DFT results

In6N5P (space group No. 157) / r2SCAN / softest optical mode frequency at q = 0 (negative if unstable) 78.02 cm⁻¹
NaLiTeO4 (space group I-4), +1.6% uniaxial strain along [110] / r2SCAN / softest optical mode frequency at q = 0 (negative if unstable) 143.0 cm⁻¹